* NiAgRb2F6 (space group Fm-3m): PBEsol electronic density of states near the Fermi level (within about 0.2 eV) 0.165 states/eV per atom, near-E_F spin polarization 99.63 %, maximum local spin moment 0.998 μ_B